| formula | functional | Nb–Cl interatomic distance for the bond that reacts in the first reactant [Å] | MBO of the reacting Nb–Cl bond in reactant 1 | net charge on the Nb atom in reactant 1 by Hirshfeld partitioning [e] | length of the hydrogen–oxygen bond that reacts in the second reactant [Å] | Mayer bond order (MBO) of the reactive H–O bond in the second reactant |
|---|---|---|---|---|---|---|
| protolytic elimination of HCl from Nb(CH3)3Cl2 + HCOOH to form Nb(HCOO)(CH3)3Cl in the gas phase | ωB97X-D3(BJ) | 2.32 | 1.15 | 0.79 | 0.97 | 0.95 |